Simulation summary

When gaseous Pt(C2H5)(CH3)2(cod)I (cod: 1,5-cyclooctadiene) is calculated with ωB97X-D3(BJ), the magnitude of the dipole moment is 6.08 D. We ran LAK on r2SCAN geometries on a Zn atom (bonded to 4 O; 3.32 Å from the defect) at an O vacancy (charge +2; the missing O was bonded to 4 Zn; nearest metals Zn at 1.9 Å, Zn at 2.0 Å, Zn at 2.1 Å, Zn at 2.9 Å and Zn at 3.3 Å) in a-InZnO (In:Zn = 1:5) (remark: such values missed their lab check; a learned potential made the glass) and found that its C_Q(⁶⁷Zn) is -26.7 MHz. When an O atom (bonded to 1 In, 2 Ga and 1 Zn; to 1 In, 1 Ga and 2 Zn without the defect; 2.05 Å from the defect) at an O vacancy (charge +2; the missing O was bonded to 2 In, 1 Ga and 1 Zn; nearest metals Ga at 2.1 Å, Zn at 2.4 Å, In at 2.4 Å, In at 2.7 Å and Ga at 3.0 Å) in amorphous In-Ga-Zn oxide (In:Ga:Zn = 2:1:2) is calculated with LAK on r2SCAN geometries (remark: such values missed their lab check; a learned potential made the glass; includes a lasting rearrangement of the glass; the sign means little, as η is near 1), the ¹⁷O quadrupolar coupling constant C_Q is -2.46 MHz. When the etch step (*NH)2(*O)SiF + HF(g) → (*NH)(*O)SiF2 + *NH2 (HF breaking the Si-N back bond) on Si2N2O (amorphous, surface groups per nm²: 1.7 NH2, 3.4 OH, 3.4 NH) (cleaving the 1.71 Å bond of the Si initially bound to F, O, N and N at 1.59, 1.64, 1.69 and 1.71 Å, respectively, 1.18 nm² slab cell) is calculated with RPBE//r2SCAN+rVV10 (remark: not checked against measurements; one patch of a glass that a learned potential made; one site of one small amorphous model; the surface is metastable, as it has a lower form), the binding energy of the reactant to the surface (negative if bound) is -0.57 eV. We ran PBEsol on rescaled r2SCAN geometries on an extra H atom in amorphous W36Si14N50 (in one cell, at the highest saddle of the easiest endless path, with nearby atoms W 1.68, N 1.89, N 2.15 Å away, without zero-point energy) (remark: not checked against measurements; a site's energy may be too low, if the glass itself settled; for H in metallic glasses such barriers are mostly above the measured ones; a learned potential made the glass) and found that its activation energy of the diffusion coefficient is 1.96 eV. We ran r²SCAN on an O atom (bonded to 4 Zn; 2.95 Å from the defect) at interstitial H (charge -1; as H on metal; nearest metals Zn at 1.6 Å, Zn at 1.8 Å, Zn at 2.9 Å, In at 2.9 Å and In at 3.1 Å) in amorphous In-Zn oxide (In:Zn = 2:1) (remark: such values missed their lab check; a learned potential made the glass; usually not the lowest form at this charge) and found that its ¹⁷O quadrupolar coupling constant C_Q is 2.20 MHz and its electric-field-gradient (EFG) asymmetry η is 0.84. We ran DD-r2SCAN on Sn on P's site in zinc-blende GaP [F-43m] (net spin 1 μB at charge 0 and 0 μB at charge -1) (remark: such barriers missed their lab check, and real ones can be far lower) and found that its activation barrier for capture of a hole at charge -1, Marcus model is 0.16 eV. When an O atom (bonded to 2 In; to 3 In without the defect; 1.49 Å from the defect) at interstitial H (charge -1; as a hydroxyl; nearest metals In at 2.3 Å, In at 2.7 Å, In at 2.7 Å, In at 2.8 Å and In at 3.1 Å) in amorphous In2O3 is calculated with HSE06 on r2SCAN geometries (remark: such values missed their lab check; a learned potential made the glass; it may ionize in a larger cell; metals trap two of the electrons, and in HSE06 such forms are almost never as stable as charge +1; includes a lasting rearrangement of the glass), the ¹⁷O quadrupolar coupling constant C_Q is -4.56 MHz. When a C atom (in C6H13O3V; bonded to 3 H and C; C-C 1.52 Å; one of 2 alike) of the adsorbed product of the step O-VO(OiPr)2* + H → O-VO(OiPr)(OCMe2)* + H2 (earlier: VO(OiPr)3 binds at O-H and loses OiPr as iPrOH) on hydroxylated α-cristobalite SiO2(101) (single silanols, 4.9 OH/nm²) (θ = 0.61 nm⁻²) is calculated with r2SCAN ΔSCF on r2SCAN+rVV10 geometries (remark: its lab check passed, but had no case like this; the product may have lower forms), the C 1s core-level binding energy (CLBE, from the surface's pre-adsorption vacuum level, aligned to one measured peak) is 289.78 eV. When the ligand redistribution NbHF4(g) + SiH4(g) → NbH2F3(g) + SiH3F(g) is calculated with transition-state theory with Eckart tunneling on r2SCAN-D4//ωB97X-D3(BJ) (remark: not checked against measurements), the log10 rate constant (cm3 molecule-1 s-1, 100 °C, high-P limit) is -23.7, the log10 rate constant (cm3 molecule-1 s-1, 200 °C, high-P limit) is -21.5, the log10 rate constant (cm3 molecule-1 s-1, 300 °C, high-P limit) is -20.0 and the log10 rate constant (cm3 molecule-1 s-1, 400 °C, high-P limit) is -18.9. When the decomposition of CH3OH* to CH3O* + H* over Rh(111) in the presence of coadsorbed cyclopentadienyl (Cp) at 1.9 nm⁻² (1.57 nm² surface supercell) is calculated with harmonic transition-state theory on rev-vdW-DF2 (remark: this method missed its lab check on clean surfaces' barriers; any barrier to entering the layer is left out), the base-10 logarithm of the reaction probability per incident gas molecule at 300 °C, if not blocked by the layer is -3.4. When an O atom (bonded to 1 Ga and 3 Zn; 3.05 Å from the defect) at an O vacancy holding one H (charge -1; as H on metal; the missing O was bonded to 1 In and 2 Zn; nearest metals Zn at 1.2 Å, In at 1.8 Å, Zn at 2.0 Å, Zn at 3.2 Å and Zn at 3.3 Å) in amorphous multicomponent oxide with In, Ga and Zn cations in a mole ratio of 2:1:3 is calculated with LAK on r2SCAN geometries (remark: such values missed their lab check; a learned potential made the glass; it may ionize in a larger cell; metals trap two of the electrons, and in HSE06 such forms are almost never as stable as charge +1; the sign means little, as η is near 1), the ¹⁷O quadrupolar coupling constant C_Q is 2.37 MHz. When Re_5 on single-layer MoSe2 (lowest-lying isomer found, unreacted with the support) is calculated with PBEsol (remark: the same calculation in r2SCAN+rVV10 missed its lab check; rests on an intact structure that is metastable against reacting with the surface), the per-atom dissociation energy of the supported cluster into isolated adatoms is 3.28 eV, the detachment energy of one atom to an isolated adatom is 4.41 eV and the E_3 + E_2 − E_N (adsorbed clusters, N the total number of atoms) is 5.59 eV. When a substitutional cobalt impurity in carbon [#227] (total spin moment of 0 μB in the +1 charge state and 1 μB in the 0 charge state) is calculated with r²SCAN (remark: this method missed its lab check), the (0/+) level relative to the valence band maximum is 1.61 eV and the (0/+) level's depth below the conduction band minimum is 2.75 eV. We ran r2SCAN+rVV10//rev-vdW-DF2 on the reaction Ni(iPr-amd)2(g) + 3 Al(C2H5)3(g) → NiAl(s) + 2 Al(iPr-amd)(C2H5)2(g) + 5 C2H4(g) + 5/2 H2(g) (iPr-amd: N,N'-diisopropylacetamidinate) (remark: this method missed its lab check, putting depositions too far uphill) and found that its ΔE_rxn (electronic) is -0.94 eV, its thermodynamic driving force as ΔG of reaction at 200 °C, each gas at 1 bar is -4.91 eV, its thermodynamic driving force as ΔG of reaction at 300 °C, each gas at 1 bar is -5.59 eV and its thermodynamic driving force as ΔG of reaction at 400 °C, each gas at 1 bar is -6.27 eV. We ran one-shot HSE06 on r2SCAN+rVV10 orbitals and geometries on a freestanding (011)-oriented ZrO2 thin film 8 cation layers thick, cut from the ferroelectric orthorhombic Pca2_1 phase (polar axis along c, 1 O replaced by NH on each surface per 38 Å² cell) (remark: this method missed its lab check; it may have no barrier to the lower form; sensitive to the arrangement of H; only metastable; the k-mesh can miss a band edge) and found that its IE from the bulk valence band edge (P⁺ face) is 6.33 eV and its IE from the bulk valence band edge (P⁻ face) is 7.40 eV. We ran ωB97X-D3(BJ) on the initial complex of YCl3 with SiH2Cl2 on the gas-phase ligand-exchange pathway to YHCl2 + SiHCl3 (multiplicity = 1) and found that its Si-Cl internuclear distance for the bond formed in going from reactants to products is 3.59 angstrom and its Mayer bond order (MBO) of the Si–Cl bond created during the reaction is 0.03. When an ordered alloy with Ge on 1 of 2 Si sites in Si [Fd-3m] (neutral SiGe cell of symmetry F-43m) is calculated with r²SCAN (remark: good to about 1 Å³), the (V_alloy − V_host) per Ge atom is 2.4 Å^3. We ran r²SCAN on an O atom (bonded to 1 Ga and 2 Zn; to 1 Ga and 3 Zn without the defect; 3.24 Å from the defect) at an O vacancy (charge +2; the missing O was bonded to 2 Ga and 1 Zn; nearest metals Zn at 2.5 Å, Ga at 2.9 Å, Ga at 2.9 Å, Zn at 2.9 Å and Ga at 3.1 Å) in a-GaZnO (Ga:Zn = 1:1) (remark: not checked against measurements; a learned potential made the glass; includes a lasting rearrangement of the glass; without the cell's charged background, about 0.2 eV higher per unit of positive charge; with the core hole its sign may differ) and found that its initial-state contribution to the O 1s binding energy shift from the average over O atoms in the defect-free film is -0.17 eV and its O 1s binding energy shift without final-state effects, relative to the same atom in the absence of the defect is 0.11 eV. When manganese at the gallium position adjacent to phosphorus at the nitrogen position in wurtzite gallium nitride [#186] (charge +1, Cs but nearly C3v symmetry, local vibrational mode: the 2nd highest of 3, in a phonon gap) is calculated with r²SCAN, the mode kinetic energy fraction on the defect P is 0.74, the fraction of the mode's kinetic energy on a Ga atom 2.24 Å from the defect's P atom (larger fraction of 2 such atoms) is 0.13, the lesser of the fractional contributions to the mode kinetic energy from the 2 Ga neighbours 2.24 Å away from the P of the defect is 0.09 and the vibration angle of the defect's P atom with respect to the c-axis is 87 °. We ran PBEsol on r2SCAN geometries on the recoil ejection of HfF from the surface of rearranged form of bare monoclinic HfO2(001), then modified (O replaced by 2 F: 8.5 per nm²) (kick along the outward normal to the group HfF as a whole, which has 1 Hf-O and 5 Hf-F bonds to the surface and whose Hf lies 1.57 Å below the highest atom, 1.06 nm² cell at 0 K) (remark: not checked against measurements) and found that its neutral HfF removal energy at frozen geometry is 20.62 eV. When the carbon interstitial (C_i) in the vicinity of the Al2O3–4H-SiC(0001) interface (0.6 Å inside the a-Al2O3 layer from interface 2, the (000-1) C face of 4H-SiC, (1 C, 1 O) bonding in the +2 charge state, (1 Al, 1 C, 1 O) in the -4 charge state) is calculated with HSE06 (remark: one site in one model; one charge is only metastable; includes a wider rearrangement of the stack; this method missed its lab check), the defect level (+2/0) above E_V of 4H-SiC is -0.40 eV, the depth of the +2/0 charge transition level below the conduction band edge of 4H-SiC is 3.54 eV, the (+2/0) charge transition level above the a-Al2O3 VBM is 1.98 eV, the depth of the (+2/0) defect level below the conduction band edge of amorphous Al2O3 is 3.45 eV, the defect level (+1/0) above E_V of 4H-SiC is -1.59 eV and the depth of the +1/0 charge transition level below the conduction band edge of 4H-SiC is 4.73 eV. When brittle cleavage along a (001) sheet of Sc solutes occupying Mo lattice sites in molybdenum disilicide [#139] (C11b structure, 2.44 Sc per nm² or 1 per 4 primitive cells of the plane, charge-neutral cell, cleaved between atomic planes 1.33 Å apart, Si-terminated on both sides) is calculated with r²SCAN (remark: not checked against measurements), the E_seg per Sc atom (bulk → relaxed cleavage surface, negative values weaken cohesion) is -2.12 eV, the relative shift of the relaxed separation work from the pure-crystal value is -16.8 % and the Griffith work of fracture after relaxation (both fracture surfaces together) is 4.10 J m⁻². When an H atom (of a hydroxyl; nearest O at 0.968 and 2.73 Å; its O has Zn at 2.05 Å (which has 4 O), Zn at 2.08 Å (4 O), In at 2.48 Å (5 O)) at an O vacancy holding two H (charge +2; as one H on metal and a hydroxyl; the missing O was bonded to 1 In, 1 Ga and 2 Zn; nearest metals Ga at 1.9 Å, Zn at 2.0 Å, In at 2.6 Å, Ga at 3.3 Å and Zn at 3.5 Å) in amorphous multicomponent oxide with In, Ga and Zn cations in a mole ratio of 1:1:4 is calculated with LAK on r2SCAN geometries (remark: such values missed their lab check, which had only other elements; a learned potential made the glass; the structure isn't a minimum in HSE06), the nuclear quadrupole coupling constant C_Q of ²H is 0.301 MHz and the electric-field-gradient (EFG) asymmetry η is 0.05.